Simulation summary

## La2SeS (space group P4/mmm), tellurium-for-sulfur substitution, 1 of 8 replaced
DFT-PBEsol results
substitution energy: 1.38 eV

## Ca2HfO4 (space group Pbam), bismuth-for-hafnium substitution, 1 of 4 replaced
hybrid DFT (HSE06) results
remark: doubtful: it includes the strain energy of another functional's geometry
substitution energy: 9.00 eV

## Mn2AuS4 (space group Fd-3m), bismuth-for-gold substitution, 1 of 4 replaced
DFT (LDA) results
remark: doubtful: it includes the strain energy of another functional's geometry
substitution energy: 0.95 eV

## TaAs (space group I4_1md), lead-for-tantalum substitution, 1 of 18 replaced
DFT (r2SCAN) results
substitution energy: 4.85 eV

## trirutile MgBi2O6, molybdenum-for-magnesium substitution, 1 of 4 replaced
r2SCAN+SOC results
substitution energy: -0.26 eV

## La2IrIn8 (space group Cmmm), strontium-for-lanthanum substitution, 1 of 6 replaced
hybrid DFT (HSE06) results
remark: doubtful: it includes the strain energy of another functional's geometry
substitution energy: 1.08 eV

## Li2ReO3 (space group R-3c), niobium-for-rhenium substitution, 1 of 8 replaced
DFT (r2SCAN) results
remark: doubtful
substitution energy: -4.32 eV

## Sr2Zn5Sn3 (space group Cmm2), barium-for-strontium substitution (next to 4 Sn and 12 Zn), 1 of 6 replaced
DFT-PBEsol results
substitution energy: -0.07 eV

## infinite-layer LaNiO2, cerium-for-lanthanum substitution, 1 of 8 replaced
DFT-PBEsol results
substitution energy: 0.34 eV

## MgZn2O3 (space group C222_1), calcium-for-magnesium substitution, 1 of 8 replaced
hybrid DFT (HSE06) results
remark: doubtful: it includes the strain energy of another functional's geometry
substitution energy: 0.04 eV

## InGa2PAs2 (space group Cm), tellurium-for-arsenic substitution (next to 3 Ga and 1 In), 1 of 12 replaced
DFT-PBEsol results
remark: doubtful
substitution energy: 0.80 eV

## Au4InBiSb2 (space group I4/mmm), Pb substituting for Bi, 1 in 4
DFT (r2SCAN) results
substitution energy: -0.19 eV

## Zr3O (space group R-3c), lead-for-zirconium substitution, 1 of 24 replaced
r2SCAN+SOC results
remark: doubtful: it includes the strain energy of another functional's geometry
substitution energy: 1.23 eV

## In2Al6AsSb7 (space group P3m1), Cd substituting for In (next to 3 As and 1 Sb), 1 in 6
DFT (LDA) results
remark: doubtful: it includes the strain energy of another functional's geometry
substitution energy: 0.58 eV

## Rh2O3(II)-type Al2O3, tellurium-for-aluminum substitution, 1 of 16 replaced
hybrid DFT (HSE06) results
substitution energy: 10.77 eV

## CaAg2In5 (space group Immm), lithium-for-silver substitution, 1 of 6 replaced
hybrid DFT (HSE06) results
substitution energy: -0.27 eV

## ScHfPt4Al2 (space group P-6m2), niobium-for-hafnium substitution, 1 of 4 replaced
SOGGA results
remark: doubtful
substitution energy: 1.39 eV

## Y5Si3 (space group P63/mcm), K substituting for Y (15-fold site), 1 in 20
r2SCAN+SOC results
substitution energy: 2.67 eV

## In2AlP3 (space group Pm), zinc-for-aluminum substitution (site 2 of 2), 1 of 4 replaced
PET-OMAD-S (machine-learned potential) results
substitution energy: 1.09 eV

## NbVP (space group P31m), tungsten-for-vanadium substitution, 1 of 9 replaced
AM05 results
remark: doubtful: it includes the strain energy of another functional's geometry
substitution energy: 1.02 eV

## CaZn3Ga (space group I4mm), tin-for-gallium substitution, 1 of 5 replaced
DFT (r2SCAN) results
substitution energy: 0.08 eV

## MgHgS2 (space group P1), Zn substituting for Mg (site 1 of 2), 1 in 8
hybrid DFT (HSE06) results
substitution energy: 1.25 eV

## Zr8N3O2 (space group C2/m), hafnium-for-zirconium substitution (next to 2 N and 2 O), 1 of 16 replaced
SevenNet-l3i5 (machine-learned potential) results
substitution energy: 0.00 eV

## hafnon (HfSiO4), gold-for-hafnium substitution, 1 of 8 replaced
PET-OMat-S (machine-learned potential) results
substitution energy: 13.80 eV